Calculations on the Na_Y defect in yttrium aluminum garnet (Y₃Al₅O₁₂) with DD-RSH-CAM yield a full width at half maximum of the emission band at 300 K for electron capture at charge -1 of 0.82 eV.
With DD-RSH-CAM, we obtain for the Pᵢ defect in InAl₇N₈ (indium aluminum nitride) [Cm, no. 8] (alloy with an ordered atomic arrangement) (remark: a lower state may be missing; this method missed its lab check on levels) a full width at half maximum of the emission band at 300 K for electron capture at charge +1 of 0.62 eV.
Calculations on the Ba_In defect in bixbyite indium(III) oxide (8a site, CN = 6 (O), d_avg = 2.18 Å) with hybrid DFT (HSE06) (remark: a lower state may be missing; not checked against measurements) yield a full width at half maximum of the emission band at 300 K for electron capture at charge 0 of 0.64 eV.
Calculations on Au on C's site in 4H-SiC [P63mc] (on the 2b site with 4 Si neighbours at a mean 1.88 Å) with hybrid DFT (HSE06) yield a PL FWHM (300 K, hole capture, initial charge +1) of 0.37 eV.
Calculations on interstitial Cu in ZrO2 [P42/nmc] with DD-RSH-CAM (remark: a lower state may be missing; this method missed its lab check on levels) yield a PL FWHM (300 K, hole capture, initial charge +1) of 0.75 eV.
Calculations on As on Al's site in AlSb [F-43m] with hybrid DFT (HSE06) yield a full width at half maximum of the emission band at 300 K for electron capture at charge +1 of 0.20 eV.
Calculations on the C_Ga defect in GaAl₇N₈ (gallium aluminum nitride) [Cm, no. 8] (alloy with an ordered atomic arrangement) with DD-RSH-CAM (remark: a charge may not be stable; this method missed its lab check on levels) yield a PL FWHM (300 K, hole capture, initial charge 0) of 0.83 eV.
Calculations on the Na_Al defect in normal spinel magnesium aluminum oxide with hybrid DFT (HSE06) yield a full width at half maximum of the emission band at 300 K for electron capture at charge -1 of 0.76 eV.